Simulation summary

## K2Li2TeS in Imma
r2SCAN+D3(BJ) results
remark: doubtful: it includes the strain energy of another functional's geometry
mixing enthalpy with respect to P4/nmm KLiTe and P4/nmm KLiS: 33.39 meV atom⁻¹